First-principles data

1. Mg3WO6 (No. 14): DD-RSH-CAM with spin-orbit coupling computed band gap 5.9 eV
2. Cs2YbCl4 (No. 139): hybrid DFT (HSE06) computed band gap 2.8 eV